Simulation summary

formula	space group	system	method	Au Mössbauer ΔEQ [mm/s]	Vzz(Au) [×10²¹ V/m²]	asymmetry parameter η of the Au EFG tensor
Sr3Au2Zn9	Immm	197Au Mössbauer spectrum	r2SCAN	2.94	26.5	0.53